Computed values

DFT-PBEsol predicts that TiWO5 in Amm2 has an a-axis length of 3.753 Å, a b of 3.790 Å, a unit-cell edge length c of 12.67 Å, a mass density of 5.744 g/cm³ and a mean nearest-neighbor separation of 1.877 Å.
PET-OMat-S (machine-learned potential) gives monoclinic Ba4SbNbS8 in #12 a formation energy per atom of -1.43 eV/atom.
PET-OMAD-S+D3(BJ) (machine-learned potential) predicts that orthorhombic tungsten molybdenum silicide (WMo2Si6) in #21 (uniaxially strained by -1.6% along [001]) has a mean atomic volume of 12.7 Å³ per atom.
DFT-r2SCAN gives GaAlSb2 in P3m1 a calculated bandgap energy of 0.48 eV.
DFT-PBE gives rhombohedral indium gallium aluminum phosphide (In4GaAl2P7) in #160 (uniaxially strained by -1.5% along [11-20]) a unit-cell edge length c of 70.23 Å, a mass density of 3.988 g/cm³, a mean nearest-neighbor separation of 2.451 Å, a shortest bond length from P to its first coordination sphere of 2.369 Å, a longest center-to-vertex distance in the P coordination polyhedron of 2.582 Å and a strain averaged over the two transverse directions of 0.377 %.
DFT-PBEsol predicts that monoclinic copper tin molybdenum sulfide (Cu6SnMoS8) in #6 (ε_biax = +0.5% in the (001) plane) has an a-axis length of 6.210 Å, a b of 7.491 Å, a unit-cell edge length c of 6.350 Å, a mass density of 4.792 g/cm³, a mean nearest-neighbor separation of 2.269 Å and a shortest bond length from Sn to its first coordination sphere of 2.425 Å. In the lab, unstrained Cu6SnMoS8 (hemusite) shows a density of 4.469 g/cm³ (calculated from X-ray cell).
r2SCAN+D3(BJ) predicts that orthorhombic AgNS2 in #44 has a longest center-to-vertex distance in the Ag coordination polyhedron of 2.135 Å.
DFT (LDA) predicts that orthorhombic SnTi3N4Cl4 in #35 (remark: doubtful: it includes the strain energy of another functional's geometry) has a formation energy per atom of -1.45 eV/atom.
DFT-HSE06 gives trigonal hafnium platinum sulfide (HfPtS4) in #156 a calculated bandgap energy of 1.45 eV.
DFT-PBEsol predicts that rhombohedral MgZnGe2O6 in #146 (ε_biax = -1% in the (0001) plane) has a calculated bandgap energy of 3.09 eV.
DFT-PBEsol gives VNbC2 in P-6m2 an ab-plane ρ × λ of 10.64 10⁻¹⁶ Ω m² and a c-axis resistivity–mean free path product of 5.659 10⁻¹⁶ Ω m².
MACE-MPA-0 (machine-learned potential) predicts that orthorhombic W2TeO9 in #65 has a B0 of 149 GPa.